According to PET-OMat-S (machine-learned potential), MnAg3 intermetallic [P4/mmm, #123] has a bulk modulus B0 of 87 GPa.
At the revM06 level, ZnInGaSe3Te [P1, #1] (uniaxial strain ∥ [100]: +1.2%) shows a calculated energy band gap of 3.42 eV.
At the GGA-PBEsol level, Zr3Co2Cu3 intermetallic [P-62m, #189] shows a formation energy per atom of -0.23 eV atom⁻¹.
At the PET-OMat-S (machine-learned potential) level, CoGaAl2 [Cmcm] (-3% biaxial strain in the (010) plane) shows an average volume per atom of 13.8 A^3/atom.
According to GGA-PBEsol, MgAg2TeSe4 [Imma, #74] has an average volume per atom of 21.6 A^3/atom.
According to HSE06, Au3InBi [P3m1] has an average DOS within approximately ±0.2 eV of the Fermi level of 0.292 states/eV per atom.
According to WC, Au2Ag6Sb (gold silver antimonide) [Immm, #71] (remark: doubtful) has an average DOS within approximately ±0.2 eV of the Fermi level of 0.259 states/eV per atom.
According to LDA, SiC [P-4m2, #115] has an average DOS within approximately ±0.2 eV of the Fermi level of 0.236 states/eV per atom.
At the GGA-PBEsol level, ordered In0.75Ga0.125Al0.125N [P3m1, #156] (+2.4% biaxial strain parallel to (0001), zero out-of-plane strain) shows an E_strain of 16.53 meV per atom and a mean in-plane stress (negative in compression) of 7.581 GPa.
At the r²SCAN level, GeSb2Se2Te2 [R-3m] shows an average volume per atom of 26.8 A^3/atom.
At the GGA-PBEsol level, Ni2PdCuIn2 intermetallic [P-6m2, #187] shows a calculated energy band gap of 0.00 eV.
According to LDA, C10H8Br2Cl2N2Pt [P-1] (at 1 GPa) has a calculated min. direct gap of 1.821 eV.
According to r²SCAN+rVV10, Sn3Zr2SSe9 [P3m1, #156] has a formation energy per atom of -0.90 eV atom⁻¹.
According to MACE-MPA-0 (machine-learned potential), Sr2LuFeO6 (strontium lutetium iron oxide) [Fm-3m, #225] (remark: not the ground state) has a longitudinal wave speed cL in a polycrystal of 5.705 km s⁻¹, a transverse sound velocity vt of the polycrystalline aggregate of 3.158 km s⁻¹ and a Debye temperature from elastic constants of 442.6 K.
According to r²SCAN, La3YAu4Ge4 [C2/m] has a cell length a of 18.05 angstrom, a length of lattice vector b of 4.449 angstrom, a c lattice constant of 7.713 angstrom, a volumetric mass density of 9.390 g/cm³, a mean nearest-neighbour (NN) spacing of 2.774 angstrom and a conventional-cell β of 115.3 °.
At the CHGNet 0.3.0 (machine-learned potential) level, ZrNi2Si2 [I4/mmm] (-1% biaxial strain in the (001) plane) shows an E_strain of 1.280 meV per atom and a mean in-plane stress (negative in compression) of -1.405 GPa.
At the MGGAC level, Rb3CrO4 (rubidium chromium oxide) [I-42m, #121] shows a net magnetization of 0.12 μ_B/atom.
At the WC level, LiTaPt2 [P4/mmm] shows an average DOS within approximately ±0.2 eV of the Fermi level of 0.535 states/eV per atom.
According to r²SCAN, Cd7S3SeTe3 [R3m, #160] has an average DOS within approximately ±0.4 eV of the Fermi level of 0.180 states/eV per atom.
At the r²SCAN+SOC level, Hf4TaN4 (hafnium tantalum nitride) [I4/m, #87] shows a formation energy per atom of -1.63 eV atom⁻¹.
At the GGA-PBEsol level, ordered ZnS0.5Se0.5 [P3m1, #156] shows an electron effective mass m* of 0.14 m₀.
According to GGA-PBEsol, Ca2Pt2In intermetallic [C2/c, #15] ((100) in-plane biaxial strain of +1%) has an average DOS within approximately ±0.2 eV of the Fermi level of 0.354 states/eV per atom, an E_strain of 1.532 meV per atom and a mean in-plane stress (negative in compression) of 1.093 GPa.
At the MS2 level, Ag3In intermetallic [I4/mmm, #139] (uniaxial strain ∥ [001]: -1.6%) shows a calculated energy band gap of 0.00 eV.
At the rSCAN level, Zn6S5Se [R3m, #160] shows a calculated energy band gap of 2.14 eV.